Calculated properties

crystal	symmetry	system	functional	result
VFe3Al2(0001) surface	#164	-	RPBE	Ead of C using RPBE 1.55 eV; Ead of O using RPBE -0.75 eV; RPBE adsorption energy of C relative to that of O 2.303 eV
Ti3Ga3Al2(112) surface	#47	-	RPBE	Ead of C using RPBE 1.39 eV
ZrAl8C7(0001) surface	#166	-	RPBE	Ead of C using RPBE 3.93 eV
Sc3Cu4Ge4(121) surface	#71	-	RPBE	Ead of C using RPBE 2.65 eV
NaRh6B4(10-10) surface	#191	-	RPBE	Ead of C using RPBE 2.14 eV
TbSe2(001) surface	#129	-	RPBE	Ead of C using RPBE 5.25 eV
Ba2Nb5O9	P4/mmm	(001) surface	RPBE	Ead of C using RPBE 5.18 eV
Fe5Ni6Ge(123) surface	#71	-	RPBE	Ead of C using RPBE 2.19 eV